First-principles data

| compound | system | method | remark | atomic spin population (Voronoi partitioning) [electrons] |
|---|---|---|---|---|
| monoclinic hafnium dioxide | defect pair of nitrogen replacing oxygen and scandium replacing hafnium (N_O–Sc_Hf), charge -1, spin 1/2, on the O site with 4 Hf at a mean 2.20 Å, about C1 symmetry, nucleus: Hf with 6 O at 2.03 to 2.29 Å and 1 N at 2.13 Å, 2.13 Å from the atom with the most spin | PBEsol on HSE06 geometries | this charge is never the stable one | -0.003 |